Relaxed structures from a DFT study of a Ge vacancy near the interface of SiO2 on Si0.5Ge0.5(001) strained to Si

They can include metastable forms and reference structures, such as a clean host or a free molecule. Learned potentials proposed many of the starting structures, and made any amorphous part.

A periodic cell (Ge43H6O69Si89, charge -3, net moment 1 μB), relaxed in r2SCAN:
207
Lattice="10.8886 0 0 0 10.8886 0 0.5626 0.159 30.5215" pbc="T T T"
O 2.876 8.148 0.134
O 8.383 2.659 0.26
Si 1.711 7.075 0.633
Si 4.421 4.141 0.683
Si 3.945 9.307 0.66
Si 1.343 1.238 0.759
Si 7.293 1.537 0.808
Si 7.533 7.338 0.819
Si 9.165 9.096 0.802
Si 9.449 3.769 0.879
Si 2.816 5.385 1.906
Ge 0.163 8.224 2.016
Ge 5.632 8.219 1.975
Si 2.829 10.862 2.045
Ge 5.741 2.79 2.1
Si 8.35 5.486 2.061
Ge 0.106 2.622 2.213
Si 8.293 10.816 2.161
Ge 4.226 1.382 3.408
Si 1.542 4.071 3.433
Ge 4.223 6.761 3.352
Si 7.037 4.158 3.532
Ge 9.764 6.776 3.508
Si 1.518 9.534 3.488
Si 6.893 9.543 3.527
Ge 9.629 1.255 3.615
Si 2.932 2.803 4.837
Si 2.847 8.107 4.824
Si 8.312 8.167 4.844
Si 8.351 2.776 4.917
Ge 5.51 5.378 4.897
Ge 5.536 10.884 4.917
Ge 0.303 5.449 4.959
Ge 0.173 10.806 4.98
Ge 1.565 1.417 6.26
Ge 6.935 1.431 6.29
Si 9.736 4.076 6.3
Ge 6.934 6.818 6.261
Si 9.658 9.436 6.308
Si 4.172 9.466 6.256
Si 3.921 4.316 6.351
Si 1.887 6.594 6.369
Ge 5.468 2.882 7.628
Si 8.311 5.404 7.625
Ge 0.296 8.044 7.593
Si 2.851 10.845 7.633
Ge 5.466 8.095 7.74
Si 8.293 10.851 7.671
Ge 0.282 2.841 7.764
Ge 3.812 6.487 8.796
Si 1.833 4.317 8.897
Ge 4.173 1.38 9.02
Ge 9.664 1.377 9.033
Ge 9.706 6.744 9.024
Si 1.53 9.495 9.047
Si 6.927 9.503 9.022
Si 6.949 4.111 9.055
Si 2.841 2.792 10.402
Si 8.301 2.758 10.444
Ge 0.228 5.309 10.39
Ge 5.496 5.472 10.373
Si 2.91 8.138 10.384
Si 8.315 8.152 10.365
Ge 11.024 10.835 10.449
Ge 5.554 10.878 10.422
Ge 1.579 1.353 11.819
Ge 6.916 1.393 11.848
Si 4.232 4.06 11.828
Si 9.681 4.074 11.841
Ge 1.54 6.778 11.806
Ge 6.979 6.78 11.801
Si 4.156 9.544 11.812
Si 9.599 9.471 11.793
Ge 11.073 2.717 13.229
Si 2.912 5.402 13.216
Si 8.333 5.407 13.238
Ge 10.965 8.105 13.188
Ge 5.597 8.239 13.156
Si 8.225 10.798 13.154
Ge 5.556 2.787 13.349
Si 2.868 10.87 13.291
Ge 9.618 1.239 14.483
Si 1.464 9.432 14.537
Si 1.597 4.068 14.627
Ge 4.271 6.845 14.588
Si 6.91 9.527 14.646
Si 7.027 4.135 14.707
Ge 9.633 6.766 14.726
Ge 4.167 1.384 14.802
Si 10.939 10.703 15.843
Si 8.376 2.648 15.942
Si 2.809 8.153 15.952
Ge 11.134 5.382 16.067
Ge 5.813 5.694 16.091
Si 8.264 8.221 16.06
Si 3.023 2.988 16.2
Ge 5.62 10.88 16.163
O 1.077 0.845 16.608
Si 10.08 3.603 17.22
Si 4.234 4.593 17.337
Si 9.435 9.737 17.342
Si 7.325 1.155 17.401
Si 1.841 6.561 17.374
Si 3.986 9.585 17.351
Si 0.804 2.002 17.7
O 2.298 2.646 17.706
Ge 6.94 7.168 17.757
O 3.076 5.621 17.927
O 8.423 10.92 17.919
H 3.084 10.525 18.079
O 5.02 3.962 18.635
H 9.662 3.977 18.587
O 6.828 1.994 18.729
O 1.123 7.189 18.711
O 10 8.953 18.691
Si 5.349 8.535 18.876
O 11.235 1.237 19.064
Si 6.334 3.394 19.367
O 7.555 4.469 19.445
Si 10.647 7.656 19.419
O 9.606 6.402 19.48
Si 8.014 6.032 19.637
O 5.953 9.823 19.749
O 4.773 7.52 20.061
Si 10.935 1.237 20.634
O 5.864 3.097 20.881
O 11.06 8.123 20.925
O 9.344 1.174 21.007
O 0.673 2.59 21.234
O 7.762 6.329 21.246
Si 5.655 10.394 21.23
O 4.661 0.776 21.302
O 0.708 10.77 21.253
O 3.274 2.958 21.533
Si 4.739 2.335 21.736
Si 4.588 7.663 21.659
O 1.612 4.958 21.931
Si 10.942 9.421 21.871
O 7.048 10.892 21.866
O 3.063 7.264 22.032
Si 8.608 0.241 22.118
Si 1.803 3.338 22.096
O 4.952 9.193 22.08
O 9.361 9.695 22.133
O 5.543 6.67 22.501
Si 7.046 6.109 22.681
Si 2.351 6.067 22.848
O 7.018 4.547 23.145
O 5.236 2.522 23.273
O 0.792 9.148 23.277
O 8.768 0.94 23.561
O 1.564 2.829 23.61
O 3.49 5.237 23.644
O 1.349 6.682 23.95
O 7.742 6.954 23.882
Si 6.234 3.493 24.105
H 2.015 3.252 24.349
Si 0.684 8.063 24.464
O 10.04 7.756 24.788
O 7.24 2.552 24.947
Si 8.128 1.198 25.015
O 5.37 4.352 25.172
Si 3.949 5.111 25.181
Si 8.604 7.211 25.229
O 7.223 10.797 25.443
O 2.778 4.202 25.845
O 4.079 6.572 25.84
O 1.406 8.627 25.773
O 9.366 1.444 26.02
O 8.757 5.807 26.032
O 7.966 8.356 26.189
O 5.455 8.836 26.229
H 2.852 10.597 26.4
Si 6.902 9.556 26.454
O 0.803 2.676 26.692
Si 4.572 7.66 26.942
Si 2.161 9.431 26.961
Si 10.194 2.226 27.169
Si 2.077 3.558 27.161
O 9.392 3.605 27.486
Si 9.013 5.187 27.516
O 3.266 8.387 27.565
O 3.178 2.614 27.861
O 5.329 4.164 27.928
O 6.944 10.176 27.946
O 5.451 6.839 28.028
O 1.081 9.933 28.049
O 1.665 4.773 28.122
O 10.24 6.028 28.182
O 5.436 1.457 28.259
O 7.641 5.358 28.338
O 10.367 1.165 28.377
Si 4.628 2.827 28.555
Si 6.058 5.451 28.631
Si 6.187 0.232 29.04
Si 0.613 5.531 29.099
Si 11.045 10.755 29.109
O 9.939 9.749 29.727
O 1.426 6.726 29.805
O 5.106 10.21 29.822
H 7.821 7.261 29.9
O 7.277 0.913 29.999
O 4.49 3.132 30.128
O 10.902 4.455 30.12
O 5.785 5.384 30.219
H 2.48 2.319 30.298
O 1.03 0.346 30.358

A periodic cell (Ge43H6O69Si89, charge -2), relaxed in r2SCAN:
207
Lattice="10.8886 0 0 0 10.8886 0 0.5626 0.159 30.5215" pbc="T T T"
O 2.921 8.098 0.145
O 8.411 2.631 0.27
Si 1.749 7.036 0.646
Si 4.446 4.144 0.67
Si 3.989 9.25 0.685
Si 1.41 1.082 0.843
Si 7.322 1.502 0.8
Si 9.227 9.065 0.842
Si 9.509 3.711 0.88
Si 7.633 7.271 0.871
Si 2.85 5.354 1.921
Ge 5.702 8.168 1.963
Ge 5.754 2.757 2.069
Si 8.463 5.428 2.123
Ge 0.225 8.176 2.065
Ge 0.162 2.548 2.2
Si 2.842 10.684 2.173
Si 8.326 10.789 2.168
Ge 4.252 6.755 3.349
Ge 4.26 1.323 3.383
Si 1.549 4.034 3.421
Si 7.083 4.091 3.502
Si 6.944 9.498 3.528
Ge 9.678 1.202 3.618
Ge 9.888 6.716 3.598
Si 1.581 9.343 3.656
Si 2.93 2.735 4.78
Ge 5.603 5.385 4.821
Si 8.369 2.722 4.901
Si 8.388 8.142 4.852
Ge 5.559 10.842 4.899
Si 2.886 7.859 5.032
Ge 0.203 10.736 4.996
Ge 0.467 5.401 5.095
Ge 1.568 1.388 6.247
Si 3.992 4.294 6.175
Ge 6.978 6.81 6.241
Si 4.167 9.456 6.237
Ge 6.933 1.406 6.268
Si 9.714 4.063 6.258
Si 9.729 9.372 6.352
Si 2.251 6.075 6.844
Ge 5.454 2.895 7.604
Si 8.325 5.404 7.617
Ge 0.396 7.917 7.628
Si 2.844 10.83 7.631
Ge 0.187 2.771 7.702
Ge 5.572 8.196 7.676
Si 8.315 10.842 7.663
Si 1.594 4.333 8.825
Ge 3.952 6.764 8.82
Ge 4.135 1.416 8.986
Si 6.929 4.134 9.02
Ge 9.652 6.801 9.03
Si 1.481 9.515 9.043
Ge 9.621 1.377 9.055
Si 6.935 9.568 9.052
Si 2.811 2.882 10.313
Ge 5.472 5.488 10.335
Ge 5.52 0.053 10.415
Si 8.259 2.788 10.44
Ge 11.024 5.368 10.407
Si 2.872 8.229 10.411
Si 8.282 8.197 10.385
Ge 10.998 10.863 10.455
Ge 1.546 1.433 11.769
Si 4.181 4.11 11.795
Si 9.631 4.096 11.848
Ge 1.519 6.804 11.79
Ge 6.927 6.831 11.788
Si 9.578 9.504 11.806
Si 4.143 9.611 11.825
Ge 6.89 1.428 11.852
Ge 11.039 2.752 13.222
Si 2.881 5.441 13.211
Si 8.286 5.447 13.224
Ge 10.95 8.135 13.18
Ge 5.563 8.283 13.162
Si 8.197 10.829 13.157
Ge 5.518 2.83 13.322
Si 2.833 10.946 13.266
Ge 9.589 1.272 14.479
Si 1.438 9.486 14.516
Si 1.564 4.102 14.614
Ge 4.239 6.884 14.583
Si 6.884 9.562 14.65
Si 6.986 4.175 14.695
Ge 9.602 6.804 14.708
Ge 4.135 1.43 14.791
Si 10.91 10.739 15.839
Si 8.34 2.685 15.927
Si 2.781 8.205 15.936
Ge 11.095 5.413 16.049
Ge 5.784 5.732 16.083
Si 8.238 8.254 16.055
Si 2.987 3.026 16.192
Ge 5.583 10.916 16.153
O 1.052 0.885 16.591
Si 10.046 3.635 17.207
Si 4.203 4.631 17.327
Si 1.803 6.607 17.346
Si 9.406 9.772 17.34
Si 7.289 1.191 17.387
Si 3.961 9.616 17.354
Si 0.77 2.032 17.695
O 2.261 2.686 17.693
Ge 6.921 7.193 17.751
O 3.041 5.667 17.889
O 8.387 10.956 17.896
H 3.053 10.556 18.072
O 4.986 4.006 18.624
H 9.624 4.019 18.568
O 6.786 2.031 18.706
O 1.089 7.234 18.678
O 9.963 8.988 18.686
Si 5.332 8.558 18.878
O 11.193 1.258 19.048
Si 6.297 3.427 19.359
O 7.524 4.496 19.425
Si 10.619 7.688 19.408
O 9.582 6.43 19.456
Si 7.995 6.051 19.637
O 5.944 9.843 19.74
O 4.77 7.532 20.054
Si 10.915 1.254 20.628
O 5.832 3.124 20.869
O 11.047 8.142 20.908
O 9.328 1.191 21.015
O 0.663 2.608 21.209
O 7.758 6.336 21.244
Si 5.649 10.407 21.229
O 0.696 10.785 21.233
O 4.655 0.789 21.29
O 3.257 2.959 21.543
Si 4.726 2.345 21.736
Si 4.587 7.67 21.658
O 1.604 4.968 21.917
Si 10.936 9.437 21.863
O 7.041 10.9 21.866
O 3.063 7.265 22.023
Si 8.6 0.249 22.127
Si 1.784 3.349 22.091
O 4.946 9.202 22.071
O 9.355 9.706 22.126
O 5.547 6.68 22.499
Si 7.046 6.11 22.686
Si 2.345 6.071 22.841
O 7.016 4.546 23.14
O 5.24 2.52 23.266
O 0.794 9.159 23.26
O 8.761 0.933 23.576
O 1.522 2.841 23.601
O 3.479 5.236 23.639
O 1.34 6.69 23.936
O 7.752 6.944 23.887
Si 6.235 3.49 24.103
H 1.983 3.246 24.344
Si 0.687 8.075 24.451
O 10.042 7.782 24.788
Si 8.122 1.193 25.031
O 7.236 2.549 24.952
O 5.366 4.35 25.164
Si 3.94 5.098 25.174
Si 8.618 7.209 25.232
O 7.217 10.793 25.465
O 2.777 4.174 25.835
O 4.064 6.554 25.845
O 1.428 8.636 25.75
O 9.357 1.433 26.044
O 8.799 5.806 26.035
O 7.963 8.343 26.197
O 5.45 8.817 26.216
H 2.866 10.601 26.417
Si 6.894 9.538 26.457
O 0.807 2.651 26.712
Si 4.568 7.646 26.936
Si 2.17 9.426 26.954
Si 10.196 2.206 27.19
Si 2.084 3.539 27.159
O 9.405 3.594 27.507
Si 9.034 5.18 27.52
O 3.268 8.378 27.567
O 3.185 2.603 27.869
O 5.349 4.153 27.919
O 5.452 6.83 28.025
O 1.077 9.909 28.038
O 6.916 10.139 27.962
O 1.683 4.765 28.115
O 10.253 6.012 28.212
O 5.446 1.449 28.284
O 7.652 5.363 28.326
O 10.37 1.14 28.4
Si 4.638 2.824 28.55
Si 6.071 5.446 28.618
Si 6.188 0.214 29.054
Si 0.637 5.508 29.105
Si 11.065 10.727 29.114
O 1.447 6.697 29.831
O 9.984 9.711 29.767
O 5.103 10.227 29.875
O 7.308 0.876 29.998
H 7.964 7.145 29.955
O 4.49 3.158 30.116
O 10.948 4.416 30.127
O 5.813 5.384 30.214
O 1.078 0.31 30.348
H 2.754 2.09 30.47

A periodic cell (Ge43H6O69Si89, charge -3, net moment 1 μB), relaxed in r2SCAN:
207
Lattice="10.8886 0 0 0 10.8886 0 0.5626 0.159 30.5215" pbc="T T T"
O 2.883 8.151 0.136
O 8.385 2.663 0.277
Si 1.717 7.076 0.639
Si 4.426 4.14 0.677
Si 3.957 9.306 0.661
Si 1.351 1.266 0.758
Si 7.297 1.537 0.817
Si 7.565 7.331 0.831
Si 9.184 9.095 0.815
Si 9.455 3.772 0.898
Si 2.82 5.367 1.898
Ge 0.173 8.225 2.028
Ge 5.638 8.193 1.967
Si 2.824 10.863 2.035
Ge 5.742 2.794 2.105
Si 8.395 5.501 2.098
Ge 0.123 2.639 2.23
Si 8.292 10.813 2.17
Ge 4.236 1.362 3.397
Ge 4.151 6.806 3.353
Si 1.505 4.144 3.464
Si 7.045 4.164 3.525
Si 1.565 9.504 3.495
Si 6.89 9.525 3.52
Ge 9.623 1.273 3.609
Ge 9.862 6.737 3.568
Si 2.882 2.77 4.778
Ge 5.531 5.446 4.834
Si 8.359 8.169 4.816
Si 8.368 2.806 4.923
Si 2.628 7.92 4.896
Ge 0.16 10.777 4.938
Ge 5.499 10.83 4.922
Ge 0.627 5.715 5.164
Ge 1.547 1.38 6.229
Ge 6.962 1.391 6.229
Si 4.093 4.162 6.239
Si 9.785 4.183 6.18
Ge 6.978 6.817 6.229
Si 4.037 9.396 6.154
Si 9.707 9.394 6.317
Si 2.579 5.581 7.463
Ge 0.429 7.922 7.464
Ge 5.545 2.807 7.626
Ge 11.028 2.767 7.64
Si 8.346 5.402 7.596
Ge 5.519 8.193 7.606
Si 2.82 10.804 7.609
Si 8.305 10.827 7.626
Ge 9.628 1.348 9.034
Ge 4.158 1.352 8.971
Si 1.555 4.109 9.001
Si 6.98 4.111 9.019
Ge 4.09 6.758 8.965
Ge 9.703 6.826 8.958
Si 1.449 9.477 8.998
Si 6.923 9.524 9.015
Si 8.299 8.157 10.35
Si 2.867 2.748 10.406
Si 8.29 2.756 10.437
Ge 5.56 5.428 10.409
Ge 11.006 5.377 10.408
Si 2.84 8.214 10.408
Ge 11.014 10.831 10.444
Ge 5.537 10.889 10.411
Ge 1.548 1.354 11.823
Ge 6.903 1.397 11.842
Si 4.209 4.07 11.828
Ge 1.525 6.772 11.8
Ge 6.987 6.809 11.817
Si 9.576 9.48 11.785
Si 4.152 9.568 11.823
Si 9.65 4.07 11.854
Ge 11.059 2.729 13.236
Si 2.894 5.41 13.222
Ge 10.948 8.114 13.175
Ge 5.578 8.247 13.165
Si 8.208 10.802 13.154
Ge 5.546 2.791 13.341
Si 8.32 5.415 13.251
Si 2.85 10.884 13.296
Ge 9.6 1.245 14.482
Si 1.444 9.439 14.533
Si 1.578 4.077 14.631
Ge 4.254 6.854 14.591
Si 7.008 4.141 14.711
Ge 9.628 6.777 14.727
Si 6.896 9.537 14.651
Ge 4.156 1.394 14.8
Si 10.922 10.711 15.843
Si 8.359 2.653 15.944
Si 2.789 8.165 15.951
Ge 11.116 5.389 16.074
Ge 5.801 5.704 16.091
Si 8.254 8.231 16.058
Si 3.01 2.997 16.194
Ge 5.604 10.887 16.166
O 1.067 0.853 16.599
Si 10.066 3.606 17.221
Si 4.223 4.601 17.334
Si 9.422 9.745 17.345
Si 7.309 1.16 17.404
Si 1.824 6.572 17.373
Si 3.97 9.591 17.353
Si 0.793 2.006 17.697
O 2.287 2.654 17.698
Ge 6.933 7.174 17.755
O 3.063 5.632 17.914
O 8.407 10.926 17.919
H 3.066 10.528 18.082
O 5.006 3.969 18.629
H 9.651 3.978 18.589
O 6.811 2.001 18.728
O 1.113 7.2 18.711
O 9.987 8.959 18.691
Si 5.339 8.54 18.876
O 11.226 1.241 19.059
Si 6.319 3.402 19.367
O 7.542 4.475 19.432
Si 10.636 7.664 19.422
O 9.596 6.408 19.472
Si 8.005 6.035 19.636
O 5.942 9.831 19.739
O 4.77 7.521 20.057
Si 10.932 1.241 20.633
O 5.851 3.11 20.879
O 11.049 8.128 20.925
O 9.341 1.179 21.003
O 0.674 2.595 21.226
O 7.753 6.329 21.241
Si 5.651 10.399 21.226
O 0.707 10.773 21.243
O 4.661 0.784 21.296
O 3.268 2.959 21.539
Si 4.735 2.341 21.741
Si 4.584 7.665 21.658
O 1.609 4.962 21.927
Si 10.942 9.428 21.873
O 7.048 10.891 21.852
O 3.06 7.265 22.026
Si 8.605 0.248 22.119
Si 1.798 3.343 22.099
O 4.946 9.198 22.071
O 9.362 9.705 22.136
O 5.542 6.676 22.499
Si 7.044 6.111 22.684
Si 2.347 6.07 22.849
O 7.014 4.549 23.142
O 5.239 2.522 23.273
O 0.802 9.156 23.271
O 8.755 0.953 23.556
O 1.55 2.835 23.61
O 3.485 5.241 23.646
O 1.341 6.689 23.943
O 7.749 6.958 23.874
Si 6.232 3.497 24.11
H 1.99 3.256 24.358
Si 0.687 8.073 24.463
O 10.039 7.778 24.776
Si 8.126 1.204 25.019
O 7.237 2.558 24.952
O 5.365 4.359 25.167
Si 3.944 5.117 25.185
Si 8.61 7.218 25.225
O 7.225 10.799 25.443
O 2.773 4.209 25.848
O 4.08 6.581 25.835
O 1.416 8.633 25.766
O 9.373 1.449 26.011
O 8.776 5.812 26.019
O 7.966 8.358 26.183
O 5.457 8.842 26.235
H 2.856 10.601 26.403
Si 6.906 9.559 26.459
O 0.811 2.673 26.69
Si 4.573 7.664 26.946
Si 2.162 9.436 26.964
Si 10.199 2.228 27.166
Si 2.082 3.555 27.169
O 9.398 3.609 27.473
Si 9.026 5.193 27.508
O 3.265 8.389 27.566
O 3.191 2.611 27.853
O 5.338 4.162 27.917
O 6.96 10.178 27.949
O 5.451 6.836 28.025
O 1.071 9.935 28.038
O 1.667 4.761 28.137
O 5.448 1.452 28.243
O 10.254 6.031 28.172
O 7.647 5.367 28.316
O 10.362 1.168 28.372
Si 4.642 2.822 28.547
Si 6.066 5.449 28.624
Si 6.195 0.234 29.041
Si 0.617 5.534 29.108
Si 11.051 10.765 29.11
O 9.95 9.768 29.741
O 1.436 6.73 29.802
O 5.113 10.209 29.816
H 7.88 7.222 29.912
O 7.277 0.926 30.001
O 4.517 3.12 30.12
O 10.887 4.469 30.128
O 5.804 5.374 30.212
O 1.064 0.374 30.328
H 2.472 2.378 30.316

A periodic cell (Ge43H6O69Si89, charge -1, net moment 1 μB), relaxed in r2SCAN:
207
Lattice="10.8886 0 0 0 10.8886 0 0.5626 0.159 30.5215" pbc="T T T"
O 8.256 2.702 0.194
O 2.87 8.186 0.166
Si 4.442 4.12 0.616
Si 1.727 7.07 0.597
Si 1.401 1.091 0.726
Si 3.97 9.316 0.673
Si 7.255 1.527 0.791
Si 9.378 3.738 0.829
Si 7.624 7.308 0.779
Si 9.204 9.108 0.796
Si 2.811 5.339 1.815
Ge 5.711 8.172 1.888
Ge 10.893 2.436 2.024
Ge 0.19 8.208 2.002
Ge 5.723 2.794 2.096
Si 8.348 5.456 2.098
Si 8.281 10.804 2.149
Si 2.862 10.825 2.157
Si 1.381 3.953 3.147
Ge 4.368 6.636 3.224
Ge 4.191 1.517 3.494
Ge 9.771 6.79 3.487
Si 1.585 9.385 3.536
Si 6.873 9.527 3.503
Ge 9.654 1.175 3.611
Si 7.005 4.133 3.567
Si 2.986 7.869 4.741
Si 2.768 3.065 4.781
Ge 0.256 5.296 4.79
Si 8.335 8.177 4.843
Si 8.35 2.704 4.881
Ge 5.504 10.885 4.897
Ge 0.246 10.746 4.977
Ge 5.443 5.233 5.057
Si 2.53 5.577 5.599
Ge 1.587 1.474 6.218
Ge 6.959 6.78 6.223
Si 4.124 9.422 6.205
Ge 6.977 1.353 6.29
Si 9.677 4.066 6.253
Si 9.791 9.326 6.33
Ge 5.512 3 7.4
Si 8.329 5.43 7.634
Ge 5.587 8.211 7.636
Si 2.857 10.878 7.598
Ge 0.147 2.761 7.687
Ge 0.432 7.894 7.744
Si 8.375 10.787 7.661
Si 2.256 6.004 7.846
Ge 4.208 1.497 8.884
Si 6.941 4.097 8.991
Ge 9.613 1.371 9.076
Si 1.449 4.176 9.092
Ge 9.637 6.79 9.085
Ge 4.123 6.896 9.065
Si 1.525 9.568 9.062
Si 6.935 9.569 9.057
Ge 5.525 0.1 10.386
Si 2.877 2.809 10.386
Ge 5.55 5.43 10.409
Si 8.27 8.202 10.413
Si 8.259 2.793 10.457
Si 2.871 8.317 10.516
Ge 11.005 10.871 10.476
Ge 10.94 5.393 10.555
Ge 1.555 1.411 11.818
Si 4.197 4.103 11.849
Ge 1.525 6.825 11.842
Ge 6.952 6.827 11.839
Si 9.579 9.511 11.825
Ge 6.891 1.434 11.865
Si 9.589 4.067 11.94
Si 4.181 9.678 11.876
Si 2.891 5.448 13.245
Ge 10.945 8.15 13.216
Ge 5.577 8.293 13.185
Si 8.198 10.837 13.172
Si 2.844 0.07 13.327
Ge 11.05 2.742 13.267
Si 8.276 5.446 13.299
Ge 5.533 2.824 13.364
Ge 9.586 1.267 14.51
Si 1.573 4.106 14.647
Ge 4.249 6.894 14.607
Si 1.443 9.488 14.551
Ge 9.611 6.809 14.748
Si 6.9 9.567 14.674
Ge 4.147 1.44 14.837
Si 6.976 4.173 14.754
Si 10.916 10.743 15.87
Si 8.348 2.686 15.963
Si 2.788 8.206 15.96
Ge 11.101 5.414 16.078
Ge 5.781 5.745 16.119
Si 8.252 8.266 16.083
Si 2.997 3.035 16.228
Ge 5.592 10.911 16.178
O 1.064 0.913 16.576
Si 10.054 3.638 17.238
Si 7.292 1.189 17.416
Si 4.203 4.642 17.364
Si 1.805 6.613 17.372
Si 3.966 9.617 17.376
Si 9.417 9.78 17.378
Si 0.777 2.032 17.711
O 2.269 2.687 17.721
Ge 6.933 7.199 17.768
O 3.037 5.673 17.919
O 8.39 10.958 17.923
H 3.054 10.564 18.079
O 4.988 4.012 18.65
H 9.639 4.022 18.6
O 6.774 2.029 18.722
O 1.089 7.25 18.691
O 9.96 8.989 18.718
Si 5.34 8.559 18.897
O 11.183 1.227 19.034
Si 6.3 3.427 19.382
O 7.531 4.49 19.419
Si 10.617 7.685 19.432
O 9.587 6.422 19.455
Si 8.002 6.042 19.644
O 5.958 9.842 19.747
O 4.779 7.525 20.059
Si 10.921 1.239 20.622
O 5.844 3.126 20.89
O 11.04 8.128 20.931
O 9.338 1.188 21.018
O 0.685 2.597 21.17
O 7.753 6.331 21.241
Si 5.663 10.402 21.241
O 0.705 10.772 21.221
O 4.67 0.783 21.293
O 3.271 2.939 21.56
Si 4.591 7.665 21.665
Si 4.74 2.334 21.755
O 1.63 4.96 21.85
Si 10.942 9.436 21.872
O 7.054 10.897 21.871
O 3.063 7.271 22.018
Si 8.61 0.255 22.139
Si 1.79 3.346 22.067
O 4.96 9.194 22.075
O 9.366 9.713 22.146
O 5.544 6.666 22.501
Si 7.048 6.108 22.688
Si 2.335 6.06 22.803
O 7.027 4.548 23.152
O 5.263 2.505 23.28
O 0.812 9.161 23.261
O 8.76 0.953 23.581
O 1.483 2.871 23.579
O 3.459 5.236 23.628
O 1.279 6.651 23.863
O 7.763 6.965 23.864
Si 6.243 3.492 24.115
H 1.935 3.275 24.326
Si 0.693 8.047 24.422
O 10.049 7.805 24.8
Si 8.126 1.202 25.04
O 7.244 2.562 24.979
O 5.353 4.357 25.154
Si 3.934 5.117 25.159
Si 8.622 7.218 25.214
O 7.226 10.798 25.472
O 1.508 8.547 25.698
O 2.767 4.224 25.85
O 4.076 6.577 25.817
O 8.79 5.798 25.992
O 9.367 1.425 26.051
O 7.961 8.335 26.191
O 5.451 8.833 26.216
H 2.853 10.581 26.388
Si 6.902 9.537 26.453
O 0.823 2.661 26.675
Si 4.573 7.653 26.925
Si 2.172 9.389 26.905
Si 10.219 2.22 27.169
Si 2.091 3.544 27.154
O 9.426 3.605 27.489
Si 9.042 5.186 27.476
O 3.276 8.379 27.573
O 3.204 2.599 27.837
O 5.368 4.147 27.89
O 0.993 9.848 27.912
O 5.454 6.825 28.011
O 6.935 10.118 27.969
O 10.269 6.036 28.139
O 5.47 1.433 28.207
O 1.672 4.715 28.173
O 7.669 5.371 28.301
O 10.427 1.179 28.401
Si 4.667 2.806 28.497
Si 6.086 5.441 28.586
Si 6.175 0.208 29.02
Si 11.106 10.72 29.035
Si 0.612 5.534 29.082
O 1.435 6.736 29.782
O 9.99 9.789 29.75
O 5.065 10.243 29.836
H 7.951 7.189 29.865
O 7.249 0.866 30.016
O 4.558 3.091 30.08
O 10.846 4.522 30.142
O 1.277 0.211 30.18
O 5.826 5.364 30.185
H 2.669 2.236 30.431
